First-principles data

According to RPBE+SOC, tetragonal TiAl3 intermetallic (space group P4/mmm) has a volume of 16.8 A^3/atom.